Simulation summary

formula, system, method, remark, shortest N(adsorbate)-Mo(surface) bond length [angstrom], "largest C-N bond length change, adsorbed minus free molecule [angstrom]", largest change in C–C bond distance upon adsorption [angstrom]
"imidazole adsorbed on Mo(110), with half a layer of O in threefold hollows (2×1)", "coverage 0.89 per nm², intact", r2SCAN+rVV10, "at best metastable, as a reacted form is lower in r2SCAN+rVV10", 2.30, 0.028, -0.010